Relaxed structures from a DFT study of interstitial Na at the perfect basal screw dislocation in GaN (P63mc)

They can include metastable forms and reference structures, such as a clean host or a free molecule. Learned potentials proposed many of the starting structures, and made any amorphous part.

The defect in the dipole's cell (Ga288N288Na, charge +2, net moment 1 μB), relaxed in r2SCAN:
577
Lattice="16.6421 -15.5336 1.5917 16.5744 15.5336 -1.592 0 0 12.7345" pbc="T T T"
N 23.265 7.51 -0.734
Ga 10.365 8.084 -0.62
N 12.206 7.455 -0.469
Ga 21.41 8.125 -0.524
N 21.434 10.06 -0.501
Ga 12.209 10.668 -0.486
N 21.437 4.874 -0.392
Ga 12.218 5.503 -0.408
N 17.742 7.454 -0.402
Ga 15.898 8.09 -0.393
N 15.904 10.04 -0.402
Ga 17.741 10.679 -0.399
N 15.906 4.863 -0.299
Ga 17.736 5.506 -0.306
N 17.737 12.628 -0.329
Ga 15.9 13.261 -0.306
N 12.199 2.268 -0.17
N 17.716 2.266 -0.093
Ga 15.881 2.913 -0.121
Ga 21.35 2.92 -0.104
Ga 24.476 3.289 -0.061
N 23.061 2.159 0.047
Ga 17.741 0.316 0.149
N 26.09 2.29 0.134
N 15.915 -0.32 0.158
Ga 12.233 0.324 0.19
N 3.865 2.273 0.201
Ga 29.78 2.916 0.15
N 17.756 -2.912 0.343
Ga 15.919 -2.27 0.312
N 21.392 -0.367 0.266
N 12.244 -2.905 0.39
N 10.423 -0.315 0.381
Ga 23.184 0.261 0.368
Ga 10.411 -2.255 0.529
Ga 21.429 -2.313 0.456
N 10.41 -5.468 0.633
Ga 7.611 2.906 0.561
N 7.615 4.855 0.614
Ga 26.131 5.588 0.567
Ga 23.304 -4.856 0.677
N 23.292 -2.884 0.667
N 24.285 4.943 0.826
N 27.009 -5.491 0.948
Ga 6.701 -4.834 0.926
Ga 24.213 8.104 0.86
N 6.691 -2.887 0.957
Ga 9.444 5.491 0.971
N 9.431 7.447 0.957
Ga 27.011 -2.273 1.053
N 20.505 7.454 1.087
Ga 13.136 8.086 1.129
N 13.139 10.037 1.109
Ga 20.505 10.685 1.113
N 28.843 -2.909 1.197
Ga 4.854 -2.266 1.169
N 27.004 -0.3 1.188
N 13.146 4.863 1.208
Ga 20.49 5.512 1.206
N 14.977 7.453 1.198
Ga 18.659 8.095 1.182
N 18.668 10.042 1.184
Ga 14.979 10.672 1.19
Ga 6.645 0.355 1.31
N 9.391 2.254 1.251
N 18.664 4.86 1.294
Ga 14.978 5.503 1.277
N 14.973 12.624 1.27
Ga 18.662 13.266 1.27
N 4.838 -0.319 1.383
N 32.537 -0.323 1.438
Ga 28.846 0.314 1.38
Ga 13.126 2.915 1.412
Ga 1.154 0.324 1.468
N 20.413 2.24 1.507
N 14.958 2.27 1.483
Ga 18.598 2.908 1.494
N 15.019 -13.27 1.699
Ga 18.689 -12.615 1.739
Ga 14.987 0.321 1.731
N 28.806 2.266 1.716
N 13.165 -0.318 1.798
N 18.653 -0.336 1.774
Ga 20.475 0.29 1.824
Ga 4.799 2.925 1.833
N 18.701 -10.666 1.901
Ga 15.036 -10.028 1.899
N 15.001 -2.909 1.917
Ga 18.667 -2.288 1.935
Na 24.364 2.028 1.943
Ga 27.011 2.947 1.864
N 13.194 -10.674 1.95
Ga 20.539 -10.025 1.996
N 15.012 -8.082 1.981
Ga 18.691 -7.451 2.008
Ga 13.181 -7.433 2.042
N 18.684 -5.504 2.007
Ga 15.009 -4.856 1.993
N 20.503 -2.942 2.038
Ga 13.165 -2.263 1.959
Ga 9.441 0.328 1.963
N 6.591 2.243 2.022
N 20.533 -8.076 2.1
N 13.169 -5.491 2.065
Ga 20.524 -4.888 2.086
N 27.003 4.87 2.121
N 9.491 -8.033 2.194
Ga 9.475 -4.839 2.244
N 9.461 -2.897 2.16
N 24.243 -0.284 2.166
Ga 6.665 5.487 2.196
Ga 24.235 -7.453 2.311
N 24.239 -5.49 2.289
Ga 24.227 -2.272 2.279
N 7.636 -5.488 2.495
Ga 26.076 -4.86 2.527
Ga 7.639 -2.247 2.539
Ga 23.279 5.433 2.534
N 23.283 7.394 2.458
N 26.063 -2.892 2.614
N 10.389 4.855 2.603
Ga 10.367 8.079 2.562
N 12.208 7.454 2.714
Ga 21.441 8.081 2.659
N 21.444 10.03 2.681
Ga 12.215 10.659 2.697
N 3.924 -2.903 2.761
Ga 29.781 -2.278 2.812
N 7.683 -0.308 2.754
Ga 26.097 0.237 2.848
Ga 10.375 2.912 2.841
N 21.441 4.833 2.787
Ga 12.219 5.502 2.776
N 17.741 7.453 2.78
Ga 15.898 8.089 2.789
N 15.904 10.039 2.78
Ga 17.742 10.677 2.785
N 15.901 4.863 2.884
Ga 17.732 5.506 2.877
N 17.738 12.626 2.854
Ga 15.902 13.26 2.876
N 2.081 -0.319 3.034
N 29.775 -0.322 2.959
Ga 3.906 0.339 3.022
Ga 31.614 0.315 3.042
N 12.199 2.267 3.013
N 17.687 2.264 3.102
Ga 15.862 2.913 3.067
Ga 21.251 2.906 3.082
N 17.766 -13.264 3.307
Ga 15.943 -12.622 3.306
N 15.904 -0.324 3.345
Ga 17.726 0.313 3.339
Ga 29.761 2.911 3.325
Ga 12.232 0.323 3.374
N 3.866 2.272 3.384
N 15.944 -10.674 3.478
Ga 17.782 -10.031 3.5
N 17.752 -2.917 3.534
Ga 15.915 -2.272 3.498
N 21.368 -0.414 3.47
N 22.896 2.04 3.476
N 25.99 2.246 3.457
N 21.466 -10.658 3.589
Ga 12.282 -10.019 3.567
N 12.247 -8.077 3.637
N 17.769 -8.084 3.593
Ga 15.934 -7.444 3.576
N 15.925 -5.497 3.587
Ga 17.764 -4.866 3.593
N 12.241 -2.91 3.574
Ga 21.408 -2.344 3.645
N 10.422 -0.318 3.564
Ga 21.464 -7.453 3.709
N 21.462 -5.498 3.7
Ga 12.248 -4.85 3.664
Ga 10.409 -2.259 3.713
Ga 23.186 0.138 3.729
Ga 7.611 2.905 3.745
Ga 10.418 -7.419 3.791
N 10.406 -5.482 3.824
N 7.615 4.855 3.798
Ga 26.069 5.508 3.768
N 23.303 -8.091 3.88
Ga 23.301 -4.868 3.863
N 23.282 -2.902 3.858
Ga 24.205 8.082 4.032
N 27.013 -5.497 4.128
Ga 6.701 -4.84 4.109
N 6.691 -2.893 4.14
N 24.238 4.833 4.14
N 9.433 7.445 4.142
Ga 9.444 5.49 4.155
Ga 27.026 -2.305 4.255
N 20.508 7.447 4.268
Ga 13.137 8.083 4.314
N 13.142 10.034 4.295
Ga 20.508 10.677 4.289
N 28.858 -2.922 4.381
Ga 4.856 -2.267 4.352
N 27.047 -0.346 4.411
N 9.392 2.253 4.435
Ga 24.251 2.92 4.418
N 13.146 4.862 4.392
Ga 20.495 5.507 4.388
N 14.978 7.453 4.382
Ga 18.662 8.091 4.362
N 18.67 10.038 4.366
Ga 14.981 10.669 4.374
Ga 6.645 0.354 4.494
N 18.662 4.864 4.475
Ga 14.978 5.503 4.462
N 14.981 12.62 4.454
Ga 18.663 13.263 4.453
N 4.839 -0.32 4.566
N 32.54 -0.323 4.616
Ga 1.157 0.323 4.649
Ga 28.87 0.304 4.574
Ga 13.122 2.915 4.599
N 20.368 2.247 4.706
N 14.952 2.27 4.676
Ga 18.569 2.916 4.686
N 15.006 -13.27 4.875
Ga 18.691 -12.616 4.92
Ga 14.982 0.321 4.918
N 28.829 2.254 4.903
N 13.161 -0.32 4.983
N 18.642 -0.337 4.964
Ga 20.456 0.301 5.003
Ga 4.8 2.925 5.017
Ga 27.03 2.916 5.029
N 13.187 -10.678 5.132
N 18.703 -10.667 5.085
Ga 15.029 -10.031 5.081
N 14.998 -2.911 5.104
Ga 13.162 -2.265 5.143
Ga 18.665 -2.287 5.124
Ga 9.441 0.326 5.146
Ga 20.539 -10.026 5.18
N 15.01 -8.084 5.166
Ga 13.178 -7.437 5.225
Ga 18.693 -7.449 5.193
N 13.168 -5.495 5.249
N 18.686 -5.501 5.194
Ga 15.007 -4.857 5.178
N 20.503 -2.933 5.248
N 6.592 2.243 5.206
N 20.533 -8.078 5.285
Ga 20.525 -4.882 5.283
N 9.459 -2.9 5.344
N 24.281 -0.368 5.331
N 27.011 4.851 5.31
N 9.471 -8.087 5.384
Ga 9.47 -4.844 5.427
Ga 6.666 5.486 5.38
Ga 24.235 -7.458 5.495
N 24.24 -5.498 5.474
Ga 24.245 -2.318 5.476
N 7.634 -5.503 5.673
Ga 26.083 -4.883 5.715
Ga 7.638 -2.248 5.722
Ga 23.256 5.509 5.74
N 23.272 7.443 5.655
Ga 10.368 8.075 5.749
N 26.076 -2.928 5.804
N 10.389 4.855 5.788
Ga 21.429 8.096 5.845
N 3.926 -2.908 5.941
N 7.683 -0.309 5.937
N 12.21 7.451 5.899
N 21.439 10.04 5.866
Ga 12.216 10.659 5.881
Ga 29.79 -2.285 5.997
Ga 26.06 0.291 5.988
Ga 10.373 2.911 6.026
N 21.436 4.859 5.977
Ga 12.219 5.5 5.961
N 17.743 7.455 5.964
Ga 15.899 8.089 5.973
N 15.905 10.038 5.965
Ga 17.744 10.676 5.967
N 17.741 12.625 6.037
N 29.799 -0.331 6.145
N 23.141 2.197 6.051
N 15.904 4.864 6.069
Ga 17.735 5.509 6.063
Ga 15.905 13.258 6.06
N 2.082 -0.321 6.216
Ga 3.906 0.338 6.205
Ga 31.629 0.314 6.226
N 12.198 2.268 6.201
Ga 21.349 2.91 6.211
N 17.687 2.267 6.299
Ga 15.862 2.915 6.258
N 17.767 -13.265 6.486
Ga 15.945 -12.622 6.48
N 15.904 -0.323 6.531
Ga 17.726 0.318 6.527
Ga 29.789 2.915 6.495
N 21.434 -0.336 6.637
Ga 12.23 0.323 6.559
N 3.867 2.271 6.566
N 26.011 2.258 6.605
N 15.946 -10.674 6.657
Ga 12.275 -10.021 6.746
Ga 17.783 -10.029 6.681
N 17.751 -2.912 6.722
Ga 15.914 -2.271 6.683
N 10.421 -0.318 6.747
N 21.467 -10.659 6.773
N 12.243 -8.078 6.82
N 17.771 -8.081 6.777
Ga 15.935 -7.443 6.758
N 15.927 -5.496 6.771
Ga 12.244 -4.853 6.845
Ga 17.765 -4.862 6.778
N 12.24 -2.912 6.758
Ga 21.444 -2.294 6.827
Ga 23.246 0.301 6.785
Ga 21.465 -7.454 6.894
N 21.465 -5.501 6.886
Ga 10.408 -2.258 6.894
Ga 7.61 2.905 6.929
Ga 26.081 5.525 6.941
Ga 10.409 -7.431 6.961
N 10.403 -5.49 7.003
N 23.287 -2.913 7.047
N 7.615 4.854 6.982
N 23.303 -8.093 7.066
Ga 23.302 -4.873 7.051
Ga 24.211 8.108 7.217
N 27.017 -5.504 7.318
Ga 6.701 -4.843 7.288
N 6.691 -2.894 7.322
Ga 24.271 2.938 7.313
N 24.243 4.867 7.323
Ga 9.444 5.489 7.34
N 9.433 7.443 7.327
Ga 27.029 -2.291 7.425
Ga 4.855 -2.27 7.534
N 20.506 7.455 7.456
Ga 13.137 8.085 7.498
Ga 18.66 8.095 7.548
N 13.141 10.036 7.48
Ga 20.505 10.683 7.473
N 28.859 -2.921 7.563
N 27.053 -0.33 7.551
N 9.39 2.254 7.62
N 13.147 4.863 7.577
Ga 14.979 5.504 7.647
Ga 20.492 5.512 7.569
N 14.978 7.454 7.566
N 18.669 10.042 7.552
Ga 14.981 10.67 7.558
N 14.98 12.621 7.638
Ga 18.662 13.266 7.637
N 4.839 -0.321 7.75
Ga 28.879 0.303 7.743
Ga 6.644 0.354 7.677
N 18.668 4.865 7.66
N 32.546 -0.325 7.803
Ga 1.16 0.323 7.833
N 20.453 2.27 7.847
Ga 13.123 2.916 7.785
N 14.954 2.271 7.863
Ga 18.623 2.915 7.854
N 15.028 -13.271 8.055
Ga 18.691 -12.616 8.102
N 18.673 -0.323 8.139
Ga 14.982 0.323 8.103
N 28.869 2.255 8.069
N 13.162 -0.319 8.167
Ga 20.492 0.326 8.177
Ga 4.798 2.925 8.201
Ga 27.087 2.932 8.152
N 13.197 -10.675 8.308
N 18.703 -10.666 8.266
Ga 15.035 -10.027 8.261
N 15.011 -8.081 8.348
N 14.998 -2.909 8.288
Ga 13.162 -2.264 8.325
Ga 18.678 -2.276 8.303
Ga 9.441 0.328 8.329
Ga 20.539 -10.026 8.363
Ga 13.179 -7.434 8.403
Ga 18.696 -7.444 8.375
N 13.168 -5.492 8.431
N 18.693 -5.493 8.376
Ga 15.007 -4.855 8.36
N 20.52 -2.908 8.418
N 6.59 2.243 8.39
N 20.533 -8.078 8.469
Ga 20.532 -4.864 8.46
N 9.461 -2.896 8.526
N 24.297 -0.321 8.466
N 27.028 4.864 8.478
N 9.472 -8.074 8.568
Ga 9.474 -4.837 8.607
Ga 24.247 -2.282 8.637
Ga 6.665 5.487 8.564
Ga 24.238 -7.457 8.68
N 24.244 -5.497 8.659
N 23.276 7.463 8.838
N 7.637 -5.485 8.859
Ga 26.083 -4.869 8.894
Ga 7.639 -2.246 8.903
Ga 23.251 5.54 8.898
Ga 10.367 8.081 8.932
N 26.076 -2.909 8.979
N 10.389 4.855 8.972
Ga 21.424 8.107 9.031
N 3.925 -2.903 9.126
N 7.684 -0.308 9.12
Ga 26.089 0.283 9.13
N 23.168 2.199 9.135
Ga 12.219 5.502 9.144
N 12.209 7.454 9.083
N 17.74 7.454 9.147
N 15.903 10.04 9.15
N 21.439 10.049 9.051
Ga 12.213 10.664 9.065
Ga 29.788 -2.284 9.179
Ga 10.374 2.912 9.211
N 21.448 4.878 9.165
Ga 17.735 5.507 9.244
Ga 15.898 8.09 9.157
Ga 17.741 10.679 9.151
N 17.737 12.628 9.222
Ga 15.9 13.26 9.246
N 29.794 -0.329 9.327
N 15.906 4.863 9.252
N 2.08 -0.32 9.403
Ga 3.905 0.339 9.389
Ga 31.628 0.314 9.409
N 12.198 2.268 9.384
Ga 15.883 2.914 9.436
Ga 21.388 2.931 9.389
N 17.718 2.27 9.467
N 17.774 -13.266 9.67
Ga 15.955 -12.621 9.663
N 15.915 -0.319 9.71
Ga 12.232 0.325 9.743
Ga 17.74 0.321 9.702
N 26.151 2.252 9.732
Ga 29.805 2.917 9.675
N 15.949 -10.672 9.839
N 21.451 -0.317 9.816
N 3.865 2.273 9.752
Ga 12.293 -10.013 9.922
Ga 17.786 -10.027 9.863
Ga 15.938 -7.44 9.94
N 12.241 -2.907 9.942
N 17.758 -2.907 9.899
Ga 15.919 -2.268 9.864
N 10.422 -0.314 9.931
Ga 23.264 0.327 9.93
N 21.466 -10.658 9.957
N 12.25 -8.072 10.002
N 17.772 -8.08 9.958
N 15.929 -5.493 9.953
Ga 17.768 -4.858 9.959
Ga 12.249 -4.847 10.028
Ga 21.452 -2.281 10.006
Ga 24.484 3.062 10.04
Ga 10.42 -7.414 10.136
Ga 21.466 -7.45 10.075
N 21.469 -5.495 10.063
Ga 10.41 -2.253 10.077
Ga 7.61 2.906 10.113
Ga 26.138 5.569 10.116
N 23.303 -8.091 10.25
N 10.407 -5.478 10.184
Ga 23.305 -4.86 10.228
N 23.295 -2.895 10.217
N 7.615 4.856 10.165
Ga 24.218 8.134 10.394
N 27.014 -5.496 10.5
Ga 6.7 -4.829 10.472
N 6.69 -2.884 10.506
N 24.284 4.892 10.49
Ga 9.444 5.492 10.523
N 9.432 7.448 10.51
Ga 27.024 -2.282 10.605
N 20.501 7.461 10.639
N 28.854 -2.915 10.747
Ga 4.854 -2.263 10.717
N 27.038 -0.319 10.733
Ga 13.136 8.087 10.682
Ga 18.655 8.097 10.731
N 13.138 10.039 10.664
N 18.667 10.044 10.735
Ga 14.979 10.672 10.742
Ga 20.502 10.692 10.656
N 9.39 2.254 10.803
N 13.148 4.863 10.76
N 18.666 4.864 10.843
Ga 14.98 5.504 10.829
Ga 20.485 5.517 10.753
N 14.977 7.454 10.75
N 14.974 12.623 10.823
Ga 18.66 13.268 10.821
N 4.838 -0.317 10.934
Ga 28.874 0.301 10.926
Ga 6.644 0.356 10.861
N 32.538 -0.322 10.991
Ga 1.155 0.324 11.019
N 14.962 2.272 11.038
N 20.483 2.275 11.031
Ga 13.129 2.916 10.965
Ga 18.64 2.914 11.033
N 15.038 -13.271 11.237
Ga 18.689 -12.615 11.288
N 13.166 -0.316 11.349
N 18.674 -0.322 11.316
Ga 14.989 0.323 11.283
N 28.898 2.252 11.253
Ga 27.138 2.933 11.344
Ga 15.041 -10.026 11.444
Ga 20.492 0.326 11.354
Ga 4.798 2.926 11.385
N 13.202 -10.672 11.489
N 18.702 -10.666 11.451
Ga 20.539 -10.025 11.547
N 15.015 -8.08 11.53
Ga 15.01 -4.853 11.543
N 15.001 -2.907 11.468
Ga 13.165 -2.262 11.508
Ga 18.68 -2.277 11.483
Ga 9.441 0.328 11.514
Ga 13.185 -7.429 11.587
Ga 18.695 -7.445 11.558
N 13.171 -5.489 11.614
N 18.692 -5.496 11.558
Ga 20.531 -4.871 11.636
N 20.519 -2.918 11.586
N 24.269 -0.296 11.644
N 6.59 2.244 11.574
N 20.534 -8.076 11.651
N 9.483 -8.047 11.749
N 9.463 -2.888 11.709
N 27.041 4.871 11.657
Ga 6.665 5.488 11.747
N 24.241 -5.489 11.841
Ga 9.479 -4.827 11.789
Ga 24.239 -2.272 11.813
Ga 24.236 -7.451 11.863
N 7.641 -5.467 12.04
Ga 26.079 -4.861 12.077
Ga 7.639 -2.244 12.089
Ga 23.207 5.616 12.081
N 26.067 -2.897 12.16
N 10.389 4.856 12.154
N 3.923 -2.897 12.309
N 7.683 -0.306 12.305
Ga 26.055 0.307 12.304
Ga 29.781 -2.28 12.366
Ga 10.375 2.913 12.392
N 29.778 -0.325 12.519
N 2.079 -0.318 12.587
Ga 3.905 0.34 12.574
Ga 31.616 0.315 12.598
N 17.768 -13.264 12.858
Ga 15.945 -12.622 12.856
N 15.945 -10.674 13.027
Ga 17.783 -10.03 13.049
N 21.466 -10.657 13.14
Ga 12.307 -10.009 13.109
N 17.771 -8.082 13.141
Ga 15.936 -7.441 13.125
N 15.927 -5.495 13.136
Ga 17.766 -4.862 13.141
N 12.255 -8.069 13.185
N 21.469 -5.495 13.244
Ga 12.253 -4.844 13.213
Ga 21.466 -7.451 13.257
Ga 10.429 -7.4 13.326
N 23.304 -8.09 13.432
